Computed values

N on O's site near the interface of amorphous Al2O3 on ZnO(11-20), 2.3 Å from interface 1 on the ZnO side
functional: TASK
remark: one site in one model; one charge is only metastable; the same calculation in HSE06 missed its lab check
thermodynamic charge-state transition energy (+3/+2) from the valence band top of ZnO: -0.37 eV
thermodynamic charge-state transition energy (+1/0) from the valence band top of ZnO: -0.31 eV

near-interface V_N–H defect in the Al₂O₃/GaN(0001) stack, at a depth of 1.5 Å in GaN, measured from interface 1 between its Ga face (0001) and Al₂O₃
functional: HISS
remark: one site in one model; a metastable level in HSE06; the passivant doesn't stay bonded at the defect; includes a wider rearrangement of the stack; its depth differs with its charge; the same calculation in HSE06 missed its lab check
thermodynamic charge-state transition energy (+4/+3) from the valence band top of GaN: 3.20 eV
thermodynamic charge-state transition energy (+3/+2) from the valence band top of GaN: 0.79 eV
thermodynamic charge-state transition energy (+2/+1) from the valence band top of GaN: 3.99 eV

β-gallia (C2/m, no. 12), calcium-chlorine pair (Ca(Ga)–Cl(O)), lowest formation energy configuration for each q
functional: r2SCAN
remark: the supercell may bias an open shell's anisotropy; not checked against measurements
biaxial strain coefficient of the formation energy ((001) plane, tensile strain positive) in charge state +2, Fermi energy at the valence-band maximum: -333 meV/%
strain derivative of the defect formation energy under uniaxial tension along [100], charge state +2, Fermi level at the VBM: -63 meV/%

Si-N cleavage by F⁻(aq) + NH₄⁺(aq) in Si(NH₂)(OH)₂-NH₂ (SiN cluster model), associative alternative to the most favorable pathway found, 1 M etchant as a preformed complex, 3 added explicit waters
functional: PBE0-D3(BJ)/SMD//B3LYP-D4
remark: this method missed its lab check; ωB97M-V's Si-N barriers are far below those from measured etch rates
overall free-energy barrier ΔG‡ (25 °C, largest climb from the reactants or any earlier minimum): 48.2 kJ/mol

α-cristobalite SiO2(101) with 4.9 single silanols per nm², Cl atom (in C2H6ClO3Si; bonded to Si) of the adsorbed product of the step O-SiMe2Cl* + O3 → O-SiMeCl(OOOMe)* (earlier: SiMe2Cl2 binds at O-H and loses Cl as HCl), coverage 0.61 per nm²
functional: r2SCAN on r2SCAN+rVV10 geometries
remark: the product may have lower forms
ground-state Bader charge of Cl: -0.75 e
final-state partial charge on Cl from Bader analysis, including the charge of the core hole: 0.04 e
Bader electrons gained by the adsorbate upon core-hole creation (overestimates the charge transfer): 0.08

a-InZnO (In:Zn = 1:5), O atom (bonded to 1 In and 3 Zn; 3.54 Å from the defect) at an O vacancy holding one H (charge +1; as H on metal; the missing O was bonded to 2 In and 2 Zn; nearest metals Zn at 2.0 Å, Zn at 2.0 Å, In at 2.2 Å, In at 2.9 Å and Zn at 3.2 Å)
functional: r2SCAN
remark: not checked against measurements; a learned potential made the glass; without the cell's charged background, about 0.2 eV higher per unit of positive charge; with the core hole its sign may differ
ΔE_B(O 1s, initial state) with respect to the pristine-film O average: 0.09 eV
initial-state O 1s core-level binding energy shift relative to the same atom in the defect-free structure: 0.00 eV

cadmium(II) telluride (CdTe), tin replacing cadmium
functional: DD-RSH-CAM
remark: a further charge may be stable
most positive stable charge state: 2 e
lowest stable charge state: 0.00 e

gaseous MoO(Me-amd), name: (N,N'-dimethylacetamidinato)oxomolybdenum
functional: G0W0@ωB97X-D3(BJ)//ωB97X-D3(BJ)
remark: not checked against measurements
ionisation energy of occupied level 1, counted from the highest, degenerate levels grouped: 6.7 eV
ionisation energy of occupied level 2, counted from the highest, degenerate levels grouped: 7.4 eV
ionisation energy of occupied level 3, counted from the highest, degenerate levels grouped: 8.3 eV
ionisation energy of occupied level 4, counted from the highest, degenerate levels grouped: 8.7 eV
ionisation energy of occupied level 5, counted from the highest, degenerate levels grouped: 9.0 eV
ionisation energy of occupied level 6, counted from the highest, degenerate levels grouped: 10.5 eV

amorphous oxide with a metal composition of In:Ga:Zn = 1:4:1, O atom (bonded to 3 Ga and 1 Zn; 2.88 Å from the defect) at interstitial H (charge -1; as H on metal; nearest metals Ga at 1.6 Å, Ga at 2.1 Å, In at 3.1 Å, Ga at 3.3 Å and Ga at 3.4 Å)
functional: r2SCAN
remark: not checked against measurements; a learned potential made the glass; usually not the lowest form at this charge; includes a lasting rearrangement of the glass; without the cell's charged background, about 0.2 eV higher per unit of positive charge; with the core hole its sign may differ
ΔE_B(O 1s, initial state) with respect to the pristine-film O average: 0.47 eV
initial-state O 1s core-level binding energy shift relative to the same atom in the defect-free structure: 0.12 eV

Ir(111) (clean surface), adsorbed product of the step OMe* → O* + CH3* (earlier: OMe is adsorbed alone), adsorbate coverage of 0.98 per nm²
functional: r2SCAN on r2SCAN+rVV10 geometries
remark: the product may have lower forms
surface work function in the presence of the adsorbate: 5.47 eV

the first transition state in the aqueous cleavage of the Si-O bond of Si(OH)2-O in the ring Si(OH)2O(SiH2O) (a cluster model of strained SiO2) by F⁻ with NH4⁺, 3 further explicit waters, etchant at 1 mol/L, its parts already together, associative path; at this point: Si-F forms
functional: B3LYP-D4/C-PCM
Si-O bond distance (bond to the leaving group): 1.690 Å
magnitude of the imaginary wavenumber: 117 cm^-1
forming Si–F bond distance: 2.486 Å
angle between the forming bond and the leaving-group bond: 79 degrees

monoclinic hafnium dioxide (P2₁/c, no. 14), indium-niobium pair (In(Hf)–Nb(Hf)), charge -1, spin 1/2, about C1 symmetry, nucleus: Hf with 7 O at 2.05 to 2.25 Å, 3.4 Å from the atom with the most spin
functional: PBEsol on HSE06 geometries
net spin within the atom's Voronoi cell: 0.013 electrons

interstitial O near the interface of amorphous HfO2 on monolayer WS2, 3.7 Å into the amorphous HfO2 from interface 2, bonded to 2 Hf at charge 0, bonded to 4 Hf at charge -2
functional: r2SCAN+rVV10
remark: one site in one model; shallow levels aren't counted; includes a wider rearrangement of the stack; the defect moves or rebonds away from this site; its depth differs with its charge
stable defect charge at E_F = E_V of 1L-WS₂: 0.00 e
lowest-energy charge state when the Fermi level is at the conduction band edge of the WS₂ monolayer: -2 e

Si (Fd-3m), interstitial Pd at the 90° Shockley partial, Burgers vector 1/6⟨112⟩, line along ⟨110⟩, glide plane (111), core structure: glide set, with the single-period reconstruction, one defect per 15.4 Å of line
functional: r2SCAN
d_NN(Pd) at the dislocation core, q = 0: 2.43 Å
Loewdin partial charge of the palladium atom at the dislocation core, for overall defect charge 0: 0.42 e
lowest-energy site to core center distance (q = 0): 1.2 Å
ΔV/V (Voronoi) of its most favorable site in the clean core (q = 0): 2.9 %

Si DB backed by three C atoms near the 4H-SiC(0001)/Al₂O₃ interface, 0.9 Å into the 4H-SiC from interface 1, the Si face, (0001), of 4H-SiC against Al2O3, total charge 0, reaction: Si-H → bare Si + H on a nearby anion
functional: r2SCAN
remark: one path at one site in one model; the same calculation in HSE06 missed its lab check
forward barrier height: 2.40 eV
reverse barrier: 0.06 eV
total-energy change from initial to final state: 2.34 eV

regular Si–O bond near the SiO₂/Al₀.₂₅Ga₀.₇₅N interface on the polar faces, 1.6 Å into the amorphous SiO2 from interface 1, the metal face, (0001), of Al0.25Ga0.75N against SiO2, total charge 0, reaction: Si-O + HF → Si-F + H-O
functional: r2SCAN+rVV10 + transition-state theory with a kT/h prefactor
remark: one path at one site in one model; may include a change elsewhere in the stack; not checked against measurements
lg(k_f/s⁻¹), ZPE-corrected, at 125 °C: -8.0
lg(k_f/s⁻¹), ZPE-corrected, at 400 °C: 0.8
decadic logarithm of the ZPVE-corrected rate constant of the reverse reaction in s⁻¹ at 125 °C: -21.1
decadic logarithm of the ZPVE-corrected rate constant of the reverse reaction in s⁻¹ at 400 °C: -7.0

otherwise bare GaSb(110), reaction H* + H* → H2(g) (recombinative desorption) at two top atoms that face each other across a trough (Ga-H and Sb-H), surface supercell of 1.58 nm²
functional: r2SCAN+rVV10
ΔZPE‡: -0.09 eV
change in the reaction energy on including ZPE, with the products fully separated: -0.08 eV

clean rutile TiO₂(110), ordered monolayer of the carboxylic acid C12H24O3 (R-COOH → RCOO* + H*, R = 11-hydroxyundecyl, H* on a surface anion)
functional: BEEF-vdW on rev-vdW-DF2 geometries
remark: this kind of calculation missed its lab check; sensitive to the slab's thickness; at one density or more, not every molecule is bonded to the surface; at one density or more, protons moved, so the layer isn't quite the equation's product
SAM packing density with the lowest energy per adsorbate (2.61 vs 3.49 vs 5.23): 3.49 molecules/nm²

AlH₂(CH₃)* on Al/Cu-terminated η2-CuAl(001), Miller indices in the b < c < a setting
functional: detailed balance with unit sticking on RPBE//rev-vdW-DF2
remark: the same calculation in rev-vdW-DF2 missed its lab check on binding energies
log10 k_des(200 °C) in s⁻¹: 0.0
log10 k_des(300 °C) in s⁻¹: 3.0
log10 k_des(400 °C) in s⁻¹: 5.1

entrance-channel complex of the gas-phase SiHI₂CH₃ + Al(CH₃)₃ → SiI₂(CH₃)₂ + AlH(CH₃)₂ exchange reaction, singlet spin state
functional: ωB97X-D3(BJ)
Al-H internuclear distance for the bond formed in going from reactants to products: 3.50 Å
Mayer bond order of the Al–H bond formed in the reaction: 0.00

indium(III) antimonide (InSb), bismuth replacing indium, μ_i = μ_i(pure element) for every species
functional: r2SCAN+rVV10 with HSE06 band edges
remark: an unsure finite-size correction; a lower state may be missing; not checked against measurements
formation energy with the Fermi level at midgap: 1.29 eV
equilibrium charge state for a mid-gap Fermi level: 1 e

aluminium nitride (AlN), hafnium-zinc pair (Hf(Al)–Zn(Al)), charge +1, spin 1/2, about Cs symmetry, nucleus: Zn with 4 N at 1.96 to 2.19 Å, part of the defect, 2.19 Å from the atom with the most spin
functional: HSE06
⁶⁷Zn electric quadrupole coupling e²qQ/h: 49.0 MHz
quadrupole asymmetry parameter: 0.25
net spin within the atom's Voronoi cell: 0.050 electrons
site-projected net spin of s character (PAW sphere): -0.012 electrons
PAW-sphere p spin population of the atom: 0.021 electrons
N_d↑ − N_d↓ in the atom's PAW sphere: 0.042 electrons

aqueous Si-N bond scission in Si(OSiH₃)₃-NHSiH₃, a silicon oxynitride cluster, by HF in the presence of H₃PO₄, with 3 extra water molecules treated explicitly, 1 mol L⁻¹ preassembled etchant, via an associative pathway
functional: PBE0-D3(BJ)/SMD//B3LYP-D4
remark: this method missed its lab check; the change with temperature is unreliable; ωB97M-V's Si-N barriers are far below those from measured etch rates
log10 of the reaction rate per bond in 1/s from the Eyring equation at 80 °C with the preassociated etchant complex at 1 M: 2.3
log10 of the reaction rate per bond in 1/s from the Eyring equation at 160 °C with the preassociated etchant complex at 1 M: 2.2

Sc diffusion along the Σ11 symmetric tilt grain boundary of fcc Rh with boundary plane (113) and tilt axis [1-10]
functional: PBEsol
remark: the same calculation in r2SCAN missed its lab check
E_m of the Sc–vacancy complex on Rh sites, ∥ [1-10]: 1.75 eV
E_m of the Sc–vacancy complex on Rh sites, ∥ [33-2]: 2.55 eV